Simulation summary

Calculations on a S-on-O substitution adjacent to a W-on-Hf substitution in monoclinic HfO2 (charge +2, on the O site with 3 Hf at 2.04 to 2.14 Å, atom: Hf with 6 O at 2.03 to 2.26 Å and 1 S at 2.58 Å, 2.6 Å from the defect) with r²SCAN ΔSCF (remark: such values missed their lab check, which had only other elements; the frozen core may make Hf's shifts 10 to 20% too large) yield a Hf 4f core-level shift relative to the perfect crystal of 0.35 eV, an initial-state component of the hafnium 4f XPS chemical shift, referenced to the defect-free host of 0.51 eV and a screening contribution to the Hf 4f binding-energy shift with respect to the pristine crystal of -0.16 eV. With PBEsol ΔSCF on HSE06 geometries, we obtain for a Hf atom (bonded to 6 O at 2.10 to 2.60 Å and 1 Hf at 3.56 Å; 1.8 Å from the defect's centre; 6.4 Å into the monoclinic HfO2 from the other interface) at an O vacancy (charge -2; 5.9 Å into the monoclinic HfO2 from the interface) in a stack of monoclinic HfO2(001) film on an amorphous SiO2 substrate (remark: atoms' shifts narrowly missed their lab check; one small model of the interface; the frozen core made Hf's shifts 21% too large in test molecules) a Hf 4f core-level shift relative to the mean binding energy inside the defect-free monoclinic HfO2 of -1.59 eV, a Hf 4f binding energy shift due to initial-state effects, taking as reference the mean line inside the defect-free monoclinic HfO2 layer of -0.73 eV and a final-state binding-energy shift ΔE_final of Hf 4f w.r.t. the interior average of pristine monoclinic-phase HfO2 of -0.86 eV. With r²SCAN ΔSCF on HSE06 geometries, we obtain for a Hf atom (bonded to 6 O at 2.03 to 2.19 Å; 3.4 Å from the defect's centre; 0.1 Å into the amorphous InGaZnO4 from the interface) at an O vacancy with added H (charge +3; 2.7 Å into the amorphous HfO2 from the interface) in a stack of a-HfO2/a-InGaZnO4 stack (remark: atoms' shifts narrowly missed their lab check; one small model of the interface; includes a wider rearrangement of the stack; atoms move off their sites; the passivant doesn't stay bonded at the defect; the frozen core made Hf's shifts 21% too large in test molecules) a change in the same atom's Hf 4f binding energy on introducing the defect of 0.38 eV. With HSE06 ΔSCF, we obtain for a Hf atom (bonded to 6 O at 2.02 to 2.16 Å; 2.3 Å from the defect's centre; 6.5 Å into the orthorhombic Hf0.5Zr0.5O2 from the interface) at an O vacancy (charge +2; 5.9 Å into the orthorhombic Hf0.5Zr0.5O2 from the interface) in a stack of o-Hf0.5Zr0.5O2(100) on a-SiO2 (remark: atoms' shifts narrowly missed their lab check; one small model of the interface; the alloy is an ordered stand-in; the frozen core made Hf's shifts 21% too large in test molecules) a change in the same atom's Hf 4f binding energy on introducing the defect of 0.32 eV. With HSE06 ΔSCF, we obtain for a Hf atom (bonded to 5 O at 1.98 to 2.29 Å; 2.1 Å from the defect's centre; 1.2 Å into the amorphous HfO2 from the SiO2/HfO2 interface nearest the channel's upper face) at an O vacancy (charge 0; 2.7 Å into the amorphous HfO2 from the SiO2/HfO2 interface nearest the channel's upper face) in a stack of film of HfO2 on SiO2-covered Si(001) (remark: atoms' shifts narrowly missed their lab check; one small model of the interface; without the defect, a final state kept from drawing electrons into an empty level; a final state kept from drawing electrons into an empty level; the frozen core made Hf's shifts 21% too large in test molecules) a change in the same atom's Hf 4f binding energy on introducing the defect of -0.70 eV.